When chlorine substituting for selenium (ClSe) in rock salt PbSe is calculated with r²SCAN+rVV10, the Bader charge of the Cl atom (defect charge +1) is -0.73 e.